Crystal	Space group	System	Functional	Remark	Result
Al4 Cl4 S3 Se1	No. 156	-	r2SCAN+D3(BJ)	-	volume per atom 23.7 A^3/atom
In5 N1 P4	No. 160	(11-20) facet, 6.1 Å film	PBEsol	-	electron affinity 4.45 eV
Hg3 Te5 Zn2	No. 5	(100) facet, 15.0 Å film	r2SCAN+D3(BJ)	-	surface formation energy 0.55 J/m^2
CoNi3Cu10	C2	-	MACE-MPA-0 (machine-learned potential)	-	volume per atom 11.7 A^3/atom
Ce1 Rb1 Se2	No. 166	(11-20) facet, 4.3 Å film	MS1	-	total magnetic moment per atom 0.25 Bohr magnetons per atom
Ca2Ir3PtSi4	C222	Al substituting for Si (site 2 of 3), 1 in 12	r2SCAN+SOC	doubtful: it includes the strain energy of another functional's geometry	energy of substitution -0.09 eV
Ge1 Nd1 Sc1	No. 139	(100) facet, 6.4 Å film	PBEsol	-	density of states N(E) averaged over approximately EF ± 0.2 eV 2.479 states/eV per atom; spin polarization around the Fermi energy 69.68 %; largest local magnetic moment (spin contribution) 3.608 μ_B
F1 Ga1 S1	No. 160	2D slab, 1 layer	LDA	-	calculated Eg 3.31 eV
double perovskite MgLa2GeO6	-	substitutional lead on the lanthanum site, 1 in 6	HSE06	doubtful: it includes the strain energy of another functional's geometry	energy of substitution 8.05 eV
Cd1 Cl6 Rb4	No. 167	substitutional potassium on the rubidium site (8-fold site), 1 in 16	r²SCAN	-	energy of substitution 0.09 eV
MgSnZn2O4	Cm	neutral Zn-on-Sn antisite, 32-atom cell	HSE06	-	calculated largest energy gap near the Fermi level 2.287 eV; calculated highest occupied to lowest unoccupied eigenvalue gap 2.287 eV
Cd4 Hg1 O5	No. 87	(001) facet, 9.4 Å film	PBEsol+D3(BJ)	-	calculated Eg 0.00 eV
A15 Mo3Si	Pm-3n	La substituting for Mo, 1 in 24	HSE06	-	density of states N(E) averaged over approximately EF ± 0.4 eV 0.412 states/eV per atom
Ba4 Ni1	No. 43	neutral barium self-interstitial, 30-atom cell, Ni-rich	PBEsol	-	formation energy E_f 1.34 eV
In1 Pd1 Zr6	No. 200	substitutional zinc on the indium site, 1 in 4	r2SCAN+SOC	-	density of states N(E) averaged over approximately EF ± 0.4 eV 1.038 states/eV per atom
Mg2 Rh1	No. 63	(110) facet, 12.4 Å film	WC	-	vacuum work function 3.15 eV
Pb2 Se1 Sn1 Te2	No. 1	neutral selenium vacancy (next to 3 Pb and 3 Sn), 24-atom cell, from the pure elements	PBEsol	-	formation energy E_f 2.18 eV
Ca2 Pd3	No. 127	(100) facet, 3.5 Å film	r²SCAN	doubtful	vacuum work function 3.04 eV
Al3 Cu3 Ti2	No. 47	neutral aluminum vacancy (site 2 of 3), 32-atom cell	HSEsol	-	density of states N(E) averaged over approximately EF ± 0.4 eV 0.538 states/eV per atom
Ge1 O6 Ti2	No. 136	substitutional antimony on the titanium site, 1 in 8	HSE06	-	calculated largest energy gap near the Fermi level 2.499 eV; calculated highest occupied to lowest unoccupied eigenvalue gap 0.183 eV; largest local magnetic moment (spin contribution) 0.411 μ_B
P2S3	Pmn21	sheet, 3 layers	rVV10	-	electron affinity 3.91 eV
Ba1 Gd1 O3	No. 167	(10-10) facet, 5.3 Å film	PBEsol	-	electron affinity 4.19 eV
brownmillerite-type Sr2In2O5	-	substitutional aluminum on the indium site (6-fold site), 1 in 8	HSE06	-	calculated largest energy gap near the Fermi level 2.747 eV; calculated highest occupied to lowest unoccupied eigenvalue gap 2.747 eV
Ca3Pd4Bi2	C2/m	neutral Pd vacancy (9-fold site), 36-atom cell	vdW-DF-cx	-	density of states N(E) averaged over approximately EF ± 0.4 eV 0.341 states/eV per atom
Ag1 Ca1 H6 Rh1	No. 216	substitutional manganese on the rhodium site, 1 in 4	B1WC	doubtful	calculated largest energy gap near the Fermi level 2.076 eV
CaMgGa2Al	-	(100) film, about 11 Å thick, with In for the outermost Al	HISS	-	density of states N(E) averaged over approximately EF ± 0.2 eV 0.317 states/eV per atom
SrRh2SiGe	I4mm	neutral Ge vacancy, 25-atom cell, from the pure elements	PBEsol	-	formation energy E_f 2.98 eV
As1 Co1 Mg1	No. 62	(110) facet, 6.7 Å film	r²SCAN	doubtful	surface formation energy 1.29 J/m^2
Ba3 Ga2 Zn4	No. 12	-	PBEsol	doubtful: the cells may differ in a second way, such as a distortion that only some of them made, so their differences needn't come from the stated change	density of states N(E) averaged over approximately EF ± 0.4 eV 0.858 states/eV per atom
ScCrW4	Cm	-	HSE06	-	density of states N(E) averaged over approximately EF ± 0.4 eV 0.548 states/eV per atom; alloy formation enthalpy from the C2/m parent compounds ScCr5 and ScW5 -19.71 meV per atom
F6 Sr1 Ti1	No. 166	(11-20) facet, 14.3 Å film	HISS	-	electron affinity 4.05 eV
Ge1 Si1	No. 25	substitutional magnesium on the silicon site (site 3 of 5), 1 in 16	MACE-MPA-0 (machine-learned potential)	-	energy of substitution 0.86 eV